First-principles data

| Crystal | Space group | Case | Theory | Magnetic moment [μB/atom] |
|---|---|---|---|---|
| Fe<sub>2</sub>Co<sub>3</sub> | - | (0001)-oriented film, thickness ≈ 10 Å, indexed as {111} in the underlying cubic cell, Ru substituted for the outermost Fe | PBEsol+SOC | 0.74 |
| BaIrSbO6 | P312 | (11-20) surface, 8.0 Å film | PBEsol+SOC | 0.05 |